DFT results

| formula | symmetry | method | result |
|---|---|---|---|
| ZnAl2TeSe3 | P1, #1 | r2SCAN+rVV10 | bulk modulus divided by modulus of rigidity 1.70; longitudinal wave velocity 4.19 km s⁻¹; shear wave velocity 2.41 km s⁻¹; mean sound velocity vm 2.67 km s⁻¹; Debye temperature (ΘD) 270 K; minimum lattice thermal conductivity 0.58 W/m-K |
| Sr2Pd6Ge | P-3m1, #164 | r²SCAN | density of states at the Fermi level 0.28 per eV per atom |
| FeIn2O4 | I4_1/amd, #141 | HSE06 | calculated min. direct gap 1.09 eV |
| CaMgRuH6 | F-43m, #216 | r²SCAN | energy spacing of the two uppermost valence bands 0.00 eV |
| HfFeGe | P4/nmm, #129 | r²SCAN | calculated band gap in the presence of spin-orbit coupling 0.00 eV |
| ErCoIn5 | P4/mmm | r²SCAN | density of states at the Fermi level 0.32 per eV per atom |
| LaIn2SnTe4 | P2/m, #10 | r2SCAN+rVV10 | reflectance at a wavelength of 450 nm 49 %; reflectance at a wavelength of 550 nm 47 %; reflectance at a wavelength of 633 nm 48 %; reflectance at a wavelength of 650 nm 48 % |
| Li2Ba2CeSe5 | C2/m, #12 | r2SCAN+rVV10 | hole effective mass at 12° from the c* axis 0.91 m₀; mh* (∥ b) 3.0 m₀; hole effective mass at 12° from the a axis 3.7 m₀ |
| ScIn(AsO4)2 | I-4m2 | r²SCAN | incompressibility 157 GPa |
| C4N4Te | P212121 | r2SCAN+rVV10 | electron mass parallel to the a-axis 0.97 m₀; electron effective mass along the b axis 2.1 m₀; electron mass parallel to the c-axis 29 m₀ |
| Sr2Mg4GaSn3 | P-4m2, #115 | r²SCAN | average partial charge on strontium by Bader partitioning 1.38 e; average partial charge on magnesium by Bader partitioning 1.44 e; average partial charge on gallium by Bader partitioning -1.32 e; average partial charge on tin by Bader partitioning -2.41 e |
| Magnéli phase Ti7O13 | - | HSE06 | calculated bandgap energy 1.2 eV |
| HfNi4Si2 | P4_2/mnm, #136 | r²SCAN | ρ × λ (worst axis) 16.5 ×10⁻¹⁶ Ω m² |
| Sr3Au2Sn | P4/mmm, #123 | r²SCAN | distance between the nearest strontium and gold atoms 3.31 Å; distance between the nearest strontium and tin atoms 3.47 Å |
| Li2CoSn3O8 | R-3m, #166 | r2SCAN+U | hull distance 13 meV per atom; density ρ 5.51 g cm⁻³; ΔHf (incl. SOC) -1.917 eV atom⁻¹ |
| Ti3BiH | Pm-3m, #221 | r²SCAN | hydrogen 1s occupation number per atom 1.2; occupied H 1s band center relative to the Fermi level -6.78 eV |
| Sr2LaPtO6 | P2_1/c, #14 | r²SCAN | electric field gradient (EFG) Vzz at strontium nuclei -4.30 ×10²¹ V/m²; Sr-site field-gradient asymmetry parameter 0.40; Sr NQCC (absolute value) 31.7 MHz; highest NQR transition frequency for Sr 5.22 MHz; electric field gradient (EFG) Vzz at lanthanum nuclei 4.67 ×10²¹ V/m²; La-site field-gradient asymmetry parameter 0.49 |
| K2CaYbBi2 | P-4m2, #115 | r2SCAN+rVV10 shifted to the HSE06 gap | calculated absorption edge offset above Eg 0.24 eV; direct absorption onset at α = 10 μm⁻¹ 1.70 eV; direct absorption coefficient at 589 nm 7.8 per μm; ideal solar cell efficiency η (thickness L = 0.5 μm, direct absorption) 26.3 % |
| W4Fe3 | P6/mmm | r²SCAN | net magnetization 0.0 μB/atom |
| Zr7Te | Fm-3m | r²SCAN | distance between the nearest zirconium and tellurium atoms 3.17 Å; nearest-neighbour spacing d(Zr–Zr) 3.17 Å |
| Y2CoCu | P21/m | r²SCAN | cell volume per atom 21 Å³/atom |
| Mg3RhIn3 | C2/m, #12 | r²SCAN | distance between the nearest magnesium and rhodium atoms 2.67 Å; distance between the nearest rhodium and indium atoms 2.71 Å; distance between the nearest magnesium and indium atoms 2.84 Å |
| BaSr2 | R-3m, #166 | r²SCAN | cell volume per atom 60 Å³/atom |
| ScFe4P12 | Im-3, #204 | r²SCAN | mean Bader basin volume V_Bader of Sc 11.0 Å3; mean Bader basin volume V_Bader of Fe 10.0 Å3; mean Bader basin volume V_Bader of P 14.9 Å3 |